First-principles data

1. single-electron reduction of the [Fe(CN)2(H2O)4]⁺ cation to its neutral form in water, ligand, in any protonation state: cyanide: ωB97M-V/SMD//B3LYP-D4 with no outer waters and a literature proton hydration energy (remark: this method missed its lab check; the method's mean absolute error on like measurements is 0.49 V) standard reduction potential vs SHE 1.50 V
2. aqueous half-reaction [Fe(H3SiO4)(H2O)5]²⁺ + e⁻ ⇌ [Fe(H3SiO4)(H2O)5]⁺, ligand, in any protonation state: silicate: r²SCAN-D4/SMD//B3LYP-D4 with 12 explicit outer waters (remark: the method's mean absolute error on like measurements is 0.30 V) standard reduction potential vs SHE 0.07 V
3. aqueous half-reaction [Fe(NO3)(H2O)5]²⁺ + e⁻ ⇌ [Fe(NO3)(H2O)5]⁺, ligand, in any protonation state: nitrate: ωB97M-V/SMD//B3LYP-D4 with 12 explicit outer waters (remark: the method's mean absolute error on like measurements is 0.19 V) standard reduction potential vs SHE 0.99 V
4. the aqueous half-reaction [Ir(NH3)(H2O)5]⁴⁺ + e⁻ ⇌ [Ir(NH3)(H2O)5]³⁺: r²SCAN-D4/SMD//B3LYP-D4 with no outer waters and a literature proton hydration energy (remark: the same calculation in ωB97M-V/SMD missed its lab check; the method's mean absolute error on like measurements is 0.26 V) standard reduction potential vs SHE 2.65 V
5. the aqueous half-reaction [Fe(CH3N5)(OH)(H2O)4]²⁺ + e⁻ ⇌ [Fe(CH2N5)(H2O)5]⁺, ligand, in any protonation state: 5-aminotetrazolate: r²SCAN-D4/SMD//B3LYP-D4 with no outer waters and a literature proton hydration energy (remark: the same calculation in ωB97M-V/SMD missed its lab check; the method's mean absolute error on like measurements is 0.26 V) standard reduction potential vs SHE 0.32 V
6. aqueous half-reaction [Ru(CH3N5)(OH)(H2O)4]²⁺ + e⁻ ⇌ [Ru(CH2N5)(H2O)5]⁺, ligand, in any protonation state: 5-aminotetrazolate: ωB97M-V/SMD//B3LYP-D4 with no outer waters and a literature proton hydration energy (remark: this method missed its lab check; the method's mean absolute error on like measurements is 0.49 V) standard reduction potential vs SHE 0.57 V
7. aqueous half-reaction [MoOF3(H2O)2] + e⁻ ⇌ [MoF3(OH)2(H2O)]⁻: LC-ωPBE-D3(BJ)/SMD//B3LYP-D4 with no outer waters and a literature proton hydration energy (remark: the same calculation in ωB97M-V/SMD missed its lab check; the method's mean absolute error on like measurements is 0.44 V) standard reduction potential vs SHE -0.38 V
8. aqueous half-reaction [Cu(C3H6NO3)(H2O)4]⁺ + e⁻ ⇌ [Cu(C3H6NO3)(H2O)2] + 2 H2O, ligand, in any protonation state: L-serinate: ωB97M-V/SMD//B3LYP-D4 with 12 explicit outer waters (remark: the method's mean absolute error on like measurements is 0.19 V) standard reduction potential vs SHE -0.05 V